Computed values

Q: What does HSE06 give for a Sc dopant on a Hf site paired with Cu at an interstitial site in baddeleyite-type HfO2 (charge +1, spin 1/2, about C1 symmetry, nucleus: Hf with 7 O at 2.05 to 2.22 Å and 1 Cu at 2.59 Å, 2.59 Å from the atom with the most spin) (remark: hardly checked against measurements for such a metal; the isotropic part lacks core polarization)?
A: The isotropic ¹⁷⁷Hf hyperfine coupling a is -5.09 MHz and the axial ¹⁷⁷Hf hyperfine coupling b (A∥ = a + 2b) is -0.28 MHz.